Computed values

| compound | symmetry | system | method | O vacancy formation energy E_vac at the surface [eV] |
|---|---|---|---|---|
| γ′-V2O5 | Pnma | element: O, u: V 2 | r2SCAN+U with 2 eV on V | 0.97 |
| Ba₂MgO₆Po | #225 | element: O | r2SCAN | 0.06 |
| K2Ba(VO)2(P2O7)2 | Cm | - | r2SCAN+U | 3.55 |
| Mn₂O₁₂SnTi₃ | #113 | element: O | r2SCAN | 0.99 |
| Cs₂CuO₈V₂ | #4 | element: O, face: (0 0 1) | r2SCAN+U | -1.04 |
| CdO₈PbV₂ | #12 | element: O | r2SCAN+U | 0.16 |
| Li2PbW3O12 | P2/c | - | r2SCAN+U | -1.00 |
| CoK₁₆Mo₇O₃₂ | #6 | element: O, u: Co 1.0 | r2SCAN+U with 1 eV on Co | 0.23 |